Formula	Symmetry	Theory	Conduction-band effective mass [m_0]
Zn<sub>3</sub>ScGaO<sub>6</sub>	R3m	HSE06 with spin-orbit coupling where it matters, over all directions	0.36
rock-salt MgS	-	r²SCAN+rVV10	0.36